formula & space group & system & functional & remark & result \\
\hline
Pt$_2$Ge & Pnma & - & r²SCAN & doubtful: it includes the strain energy of another functional's geometry & heat of formation -0.35 eV atom⁻¹ \\
AlMn$_2$As & P2$_1$ & - & GGA-PBEsol & - & net magnetic moment μ 0.97 Bohr magnetons per atom \\
MnGa2Se4 & I-42m & -0.8% biaxial strain in the (001) plane & GGA-PBE & - & length of lattice vector a 5.488 Å; lattice parameter c 11.76 Å; density ρ 4.784 g/cm^3; mean distance to the closest neighbouring atom 2.472 Å; shortest center-to-vertex distance in the Ga coordination polyhedron 2.464 Å; longest Ga bond length in the first coordination shell 2.464 Å \\
MgSnN2 & Pna21 & - & GGA-PBEsol & without LO-TO splitting & ω$_{max}$(Γ) 650 1/cm \\